Sn₂PbTe₂Se (C2) by PET-OMat-S (machine-learned potential) => formation energy -0.4 eV per atom
YCu6Sb (P4/mmm) by HSE06 => formation energy 0.0 eV per atom
PtSe2 (C2/m) by r²SCAN+D3(BJ) => highest zone-centre vibration of the computed cell 235.6 cm⁻¹
ZnAuCsTeSe (C2/m) by r2SCAN => formation energy -0.8 eV per atom
Ni₄Pt₄Sr₃Ba (Pmm2) by PBEsol => longitudinal speed of sound in a polycrystal 3.943 km/s, transverse speed of sound in a polycrystal 2.017 km/s, elastic Debye temperature 256.5 K
Ge3Si11 (R3m), +1.6% uniaxial strain along [1-100] by PBEsol => energy relative to the unstrained cell 2.477 meV/atom, uniaxial stress, positive in tension 2.415 GPa
GaAlIn₄N₆ (Pm), [100] axis strained by +2%, remaining dimensions unchanged by PET-OMat-S (machine-learned potential) (remark: without LO-TO splitting) => highest zone-center phonon frequency 633 cm⁻¹
Hg₂Te₂Se₃S (Cm), +1.5% (001) biaxial strain by r²SCAN+D3(BJ) => lattice constant a 14.49 Å, lattice constant b 4.005 Å, lattice constant c 7.749 Å, density 6.989 g/cm³, mean distance to the nearest neighbour 2.557 Å, shortest distance from Se to its first shell of neighbours 2.516 Å